## atomic N adsorbed on amorphous SiO2 with 4.1 F per nm², at an adsorbate coverage of 0.69 per square nanometre
r2SCAN+rVV10 results
remark: not checked against measurements; distant slab atoms move, so it may depend on the cell's size; one small patch, and a learned potential made the glass; the surface is metastable, as it has a lower form; a bond of the surface opens
adsorption energy, defined as E(adsorbate/surface) − E(surface) − E(free adsorbate): -0.77 eV
binding energy relative to ½ N2 (negative = more stable than ½ N2): 4.02 eV